| Formula | Space group | Functional | Volume [Å³/atom] |
|---|---|---|---|
| rhombohedral Zn5Mg2S7 | R3m, rhombohedral | GGA-PBEsol | 20.1 |